Simulation summary

compound & symmetry & method & remark & heat of formation [eV/atom] \\
\hline
tetragonal AgZn$_{2}$InSe$_{4}$ & #121 & r²SCAN+rVV10 & - & -0.65 \\
orthorhombic Zr$_{3}$TiPd$_{2}$ & #38 & LAK & doubtful: it includes the strain energy of another functional's geometry & -0.36 \\
trigonal In$_{4}$Ga$_{2}$N$_{5}$As & #156 & r²SCAN & - & -0.06 \\
orthorhombic Hf$_{4}$PtZn & #65 & r²SCAN+SOC & - & -0.50 \\
tetragonal Ti$_{2}$IrB$_{2}$ & #127 & optB86b-vdW & - & -0.98 \\
tetragonal K$_{2}$GeMoN$_{4}$ & #82 & r²SCAN & - & -0.47 \\
monoclinic Ti$_{2}$SiGe$_{3}$ & #5 & LDA & doubtful: it includes the strain energy of another functional's geometry & -0.54 \\
tetragonal AgPd$_{2}$Sn & #99 & WC & doubtful: it includes the strain energy of another functional's geometry & -0.22 \\
cubic YRhTe & #216 & r²SCAN & - & -1.26 \\
RbTlSiSe3 & P1 & rev-vdW-DF2 & doubtful: it includes the strain energy of another functional's geometry & -0.72 \\
Zr4ZnSiC2 & P-6m2 & LDA & doubtful: it includes the strain energy of another functional's geometry & -0.71 \\
tetragonal La$_{3}$In$_{2}$ & #139 & r²SCAN & doubtful: it relaxed to a cell whose proportions differ from the given one's by over 8% & -0.48 \\
monoclinic Al$_{2}$SSe$_{2}$ & #8 & PET-OMAD-S (machine-learned potential) & - & -0.87 \\
trigonal YbMn$_{2}$Sb$_{2}$ & #164 & rVV10 & not the ground state; doubtful: it relaxed to a cell whose proportions differ from the given one's by over 8% & -0.10 \\
Heusler MgNi$_{2}$In & #225 & TM & - & -0.20 \\
W2Mo3C5 & P-6m2 & GGA-PBEsol & - & -0.23 \\